At the r2SCAN level, Ti2Pd3Sb (C2/m, No. 12) shows a plasma frequency of 2.24 eV, a rms Fermi velocity of 2.02 ×10⁵ m/s, a resistivity times mean free path of 22.1 ×10⁻¹⁶ Ω m², a lowest plasma frequency of 1.88 eV, a highest plasma frequency of 2.50 eV and a resistivity times mean free path along best axis of 19.4 ×10⁻¹⁶ Ω m².
According to r2SCAN, Mg4In2N (I41/amd, No. 141) has a plasma frequency of 3.76 eV, a rms Fermi velocity of 8.52 ×10⁵ m/s, a resistivity times mean free path of 31.8 ×10⁻¹⁶ Ω m², a lowest plasma frequency of 1.67 eV, a highest plasma frequency of 4.45 eV and a resistivity times mean free path along best axis of 23.0 ×10⁻¹⁶ Ω m².
At the r2SCAN level, Ca2RhCuGa (Imm2, No. 44) shows a plasma frequency of 4.36 eV, a rms Fermi velocity of 5.75 ×10⁵ m/s, a resistivity times mean free path of 16.3 ×10⁻¹⁶ Ω m², a lowest plasma frequency of 2.76 eV, a highest plasma frequency of 6.17 eV and a resistivity times mean free path along best axis of 9.21 ×10⁻¹⁶ Ω m².
At the r2SCAN level, Sr3Ga2Si2 (Immm, No. 71) shows a plasma frequency of 2.48 eV, a rms Fermi velocity of 4.77 ×10⁵ m/s, a resistivity times mean free path of 40.0 ×10⁻¹⁶ Ω m², a lowest plasma frequency of 1.00 eV, a highest plasma frequency of 3.22 eV and a resistivity times mean free path along best axis of 23.2 ×10⁻¹⁶ Ω m².